Computed values

Rb12Th6Se19 in P-1; HSE06 hybrid DFT; theoretical lowest direct bandgap 2.68 eV; theoretical SOC-corrected band gap 2.62 eV